formula  space group  system  method  remark  formation energy [eV]
Sn4CuAu2Co  #156  Cu_Au (q = 0) (next to 1 Au, 1 Cu and 6 Sn), 32-atom cell, from the pure elements  GGA-PBEsol  -  0.39
Al2Ga2AsSb3  #6  V_Sb (q = 0) (site 6 of 6), 32-atom cell, from the pure elements  GGA-PBEsol  -  2.56
Ir4ZrMg3  #123  V_Zr (q = 0), 32-atom cell, from the pure elements  r2SCAN+SOC  doubtful: it includes the strain energy of another functional's geometry  6.41
GaIn4Ag3Ba2  #115  V_Ba (q = 0), 30-atom cell, from the pure elements  optB88-vdW  -  3.20